Calculated properties

Cr2(PO4)3 [R-3] was studied in HSE06, where its CBM effective mass equals 2.70 m0. Within r2SCAN, rhombohedral CuAsS2 [#148] is found to have a CBM effective mass of 1.70 m0. CsYIn2Br6 [R3] was studied in r2SCAN+rVV10, where its CBM effective mass equals 1.20 m0. Within r2SCAN, YAgS2 [Pnma] is found to have a CBM effective mass of 1.20 m0.